{"compound": "carbon", "space_group": "Fd-3m, No. 227", "system": "Al replacing C at the 90° Lomer dislocation, Burgers vector 1/2⟨110⟩, line along ⟨110⟩, glide plane (001), core structure: 5/7 ring, one defect per 10.1 Å of line", "method": "r²SCAN", "remark": "the crystal between the cell's cores is strongly sheared", "dNN(Al) at the dislocation core, q = -1 [Å]": 1.86, "Löwdin atomic charge of Al at the dislocation core (defect charge state -1) [e]": 0.94, "distance from the dislocation core center to the most stable site, q = -1 [Å]": 1.4, "Voronoi excess volume, before segregation, of its most favourable core site at charge -1 [%]": 29.4}